optB88-vdW gives WZrS$_{4}$ [#187] (using the WMoS$_{4}$ cell parameters) (remark: doubtful) a density of states within about 0.2 eV of the Fermi energy of 0.175 states/eV per atom.
WC gives CoNiGeSi [#4] ((001) in-plane biaxial strain of -1.6%) a density of states within about 0.2 eV of the Fermi energy of 0.413 states/eV per atom, a total energy per atom referenced to zero strain of 5.231 meV/atom and a mean biaxial stress (tension positive) of -4.775 GPa.
LAK predicts that CaSnPb$_{2}$ [#123] has a density of states within about 0.2 eV of the Fermi energy of 0.323 states/eV per atom.
PBEsol gives fluorite-type nickel disilicide a density of states within about 0.2 eV of the Fermi energy of 0.298 states/eV per atom and an average v$_{F}$ of 6.593 10⁵ m/s.
PW91 gives LaRh$_{2}$As$_{2}$ [#129] ((001) in-plane biaxial strain of -1.5%) a density of states within about 0.2 eV of the Fermi energy of 0.619 states/eV per atom.
PBEsol gives ZrCuPb$_{2}$ [#129] ((001) plane strained biaxially by +3.6%, remaining dimensions unchanged) a density of states within about 0.2 eV of the Fermi energy of 0.551 states/eV per atom and a mean biaxial stress (tension positive) of 5.926 GPa.
PBE gives AgIn [#164] ((0001) in-plane biaxial strain of +2%) (remark: doubtful: the k-mesh, or the interpolation on it, may be too coarse) a density of states within about 0.2 eV of the Fermi energy of 0.385 states/eV per atom and an average v$_{F}$ of 9.025 10⁵ m/s.
PW91 predicts that MoSi4C5 [P3m1] has a density of states within about 0.2 eV of the Fermi energy of 0.158 states/eV per atom.